First-principles data

A surface O atom (bonded to Si, and to W of the adsorbate; 0.1 Å above the adsorbate-free surface's top heavy atom) beside the adsorbed product of the step O-WF5* + BEt3 → O-WEtF4* + BEt2F (earlier: WF6 binds at O-H and loses F as HF) on α-cristobalite SiO2(101) with 4.9 single silanols per nm² (coverage 0.61 per nm²) was studied in PBEsol ΔSCF on r²SCAN+rVV10 geometries (remark: its lab check passed, but had no case like this; the product may have lower forms), where its O 1s core ionization energy (relative to the vacuum level of the surface with no adsorbate, calibrated using one experimental peak) equals 538.40 eV and its ΔEB(O 1s) relative to the substrate line equals 0.46 eV.